Calculated properties

HfCo4B4 (space group P42/n) | DFT-r2SCAN | electric field gradient (EFG) V_zz at hafnium nuclei: -13.8 ×10²¹ V/m² | η_Q(Hf): 0.00 | Hf quadrupolar coupling magnitude: 1128 MHz | highest nuclear quadrupole resonance frequency of hafnium: 242 MHz | electric field gradient (EFG) V_zz at cobalt nuclei: -2.54 ×10²¹ V/m² | η_Q(Co): 0.48
Ta5WRu4 (space group P4/mmm) | DFT-r2SCAN (remark: metallic, and in good metals electrons carry most of the heat) | Pugh ratio (K/G): 3.45 | speed of longitudinal sound waves: 4.84 km/s | transverse speed of sound: 2.21 km/s | average sound velocity: 2.49 km/s | Θ_D: 295 K | lower limit of lattice thermal conductivity: 0.81 W m⁻¹ K⁻¹
Zn2Sn2Sb3As (space group C2) | GW (G₀W₀@HSE06) | calculated minimum direct band gap: 0.51 eV | quasiparticle renormalization factor Z at the VBM: 0.75 | QP weight at the CBM: 0.76
Sr6N3I2Cl (space group P-3m1) | r2SCAN+rVV10 | energy separation ΔE to the next valence band: 0.00 eV